Compound  Space group  Method  Wavenumber of the most intense infrared band [cm^-1]  IR intensity of the most intense mode [km/mol]  ΣI_IR [km/mol]  Frequency of the highest polar LO mode [cm^-1]
BaSr4Au2O8  I4/mmm  r2SCAN meta-GGA  534  3686  7824  625
BiMg2VO6  Pnma  r2SCAN meta-GGA  757  1272  7326  970
Ca(H2PO2)2  C2/c  r2SCAN+rVV10 and r2SCAN  1181  1308  4372  2424
InCrO3  R-3  r2SCAN+U and HSE06  466  1996  3720  688
Co5RhO8  R-3m  r2SCAN+U and HSE06  562  3160  7050  709
Mn(BF4)F  C2/c  r2SCAN+U and HSE06  1063  796  2831  1172
Cs2LiScCl6  R-3m  r2SCAN+rVV10 and r2SCAN  286  817  2452  366
CsBrF4  Immm  r2SCAN meta-GGA  425  787  1682  567
BaZn2V2O8  P-3  r2SCAN meta-GGA  766  5129  8774  1053
Sr2FeTaO6  P21/c  r2SCAN+U and HSE06  211  2360  12985  755
Cs3AlGe2O7  C2/c  r2SCAN meta-GGA  795  1095  5965  911
Ag2MnF6  P4_2/mnm  r2SCAN+U and HSE06  562  1207  2342  638
Rb3Sc2Cl9  R-3c  r2SCAN+rVV10 and r2SCAN  350  968  2646  392
gamma-Fe2WO6  -  r2SCAN+U and HSE06  256  2339  14756  839
Pr(HF)(BF4)2F  P2_1/m  r2SCAN meta-GGA  3288  2331  8620  3342
Cu2MoSe4  I-42m  r2SCAN+rVV10 and r2SCAN  337  229  288  343
Bi2FeTiO6  P1  r2SCAN+U and HSE06  376  1214  12329  692
AgMoO3F  P21/m  r2SCAN meta-GGA  539  2051  5268  1012
La3SbO3  C2/m  r2SCAN meta-GGA  286  2053  7744  520
Ba2Fe2As4O11  I4/mcm  r2SCAN+U and HSE06  296  4363  13497  896
SrNb4O11  P6_322  r2SCAN meta-GGA  64  5265  36133  869
SrCo2F6  P-31m  r2SCAN+U and HSE06  357  1105  1891  486
Ba3SrS4  Cmmm  r2SCAN+rVV10 and r2SCAN  151  785  2926  268
SrIrO4  C2/c  PBEsol+U  545  1340  4249  731